r2SCAN+rVV10 predicts that an unsupported 6-cation-layer ZrO2 (110) slab cleaved from the tetragonal P42/nmc phase (hkl for a 3.6 × 3.6 × 5.2 Å cell, ε_biax = -1.5%, bare) (remark: not checked against measurements; it may have no barrier to the lower form; only metastable) has an average bond length of 2-fold coordinated surface O of 2.03 Å, a mean Bader charge of 2-coordinate oxygen at the surface of -1.27 e, an average bond length of 4-fold coordinated surface O of 2.24 Å and a mean Bader charge of 4-coordinate oxygen at the surface of -1.34 e.

ωB97X-D3(BJ) predicts that gaseous GeH2(CF3)⁻ (singlet, anion of: dihydrido(trifluoromethyl)germanium) has a distance from central Ge to ligand H of 1.599 Å, a r(Ge-C) of 2.075 Å, a bond angle ∠(C–Ge–H) of 92 deg and a H–Ge–H valence angle of 94 deg.

TASK on r2SCAN geometries gives the 3C polytype of SiC (F-43m) with aluminum substituting for 3.7% of the silicon at a dopant density of 1.8×10²¹ cm⁻³ (periodically doped with neutral impurities, r2SCAN cell parameters from before doping, excluding SOC) (remark: not checked against measurements) a cell volume times rms matrix element of the dopant potential between valence states separated by 0.83 Å⁻¹ and lying 0.26 eV from the band edge of 17 eV Å³.

r2SCAN+rVV10 gives a Cl atom (in Cl3Si; bonded to Si, and to 2 Mo of the surface) of the adsorbed product of the step SiCl4 → SiCl3* + Cl* on bare Mo(110) (coverage 0.89 per nm²) (remark: the product may have lower forms) a d(Cl–Si) of 2.37 Å, a shortest Cl(adsorbate)–Mo(surface) bond length of 2.61 Å, a length of the longest bond from chlorine to surface molybdenum of 2.67 Å and a z coordinate relative to the highest non-hydrogen atom of the slab without adsorbate of 2.3 Å.

r2SCAN+rVV10 gives the surface of amorphous HfO2, initially clean, with HCl adsorbed at an areal density of 0.8 nm⁻² (A = 1.20 nm² per surface cell) (remark: from a provisional projection; one patch of a glass that a learned potential made) a mean ICOHP in the starting surface of the hafnium–oxygen back bonds that remain intact, surface Hf subsequently bonded to 1 added Cl of -5.54 eV and a post-modification mean ICOHP of surviving back bonds to O at surface Hf bonded to 1 added Cl of -4.60 eV.

GGA-PBEsol predicts that TiO2 in the rutile structure with La on 2 of the Ti sites and 1 O site left vacant in 16 formula units (most stable configuration found, cell and ions fully relaxed, P1 symmetry, ideal rutile axes (a ≤ b)) (remark: the same calculation in r2SCAN+rVV10 missed its lab check; the rutile cell is partly reconstructed; the rutile cell can't hold a distortion that may lower it; undoped rutile TiO2 comes out much too soft) has a frequency of the soft mode polarized along a of 44 cm-1, a b-axis soft-mode frequency of 21 cm-1, a soft-mode frequency along the c axis of 79 cm-1, a Δε_soft/ε_ion along a of 0.19, a soft-mode fraction of the ionic dielectric constant along b of 0.16 and a proportion of the ionic dielectric response along c arising from the soft phonon of 0.14.

r²SCAN predicts that an O atom (bonded to 3 In and 1 Ga at 1.97 to 2.34 Å) in low-density amorphous structure of InGaZnO4 at 5.53 grams per cubic centimetre (quenched structure 5, no defects) (remark: such values missed their lab check; a learned potential made the glass) has a C_Q (e²qQ/h) of ¹⁷O of 2.14 MHz and a ηQ of 0.74.

r2SCAN on PBEsol geometries gives substitutional Ar (Ir site) at the 1/2⟨110⟩ dislocation of edge character in Ir (Fm-3m) (b = 1/2⟨110⟩, line direction ⟨112⟩, slip plane (111), defect spacing of 9.4 Å along the line) (remark: this method missed its lab check in other metals; the core shifts or is rebuilt, so it depends on the defects' spacing) a defect–dislocation binding energy, positive for attraction of 3.74 eV.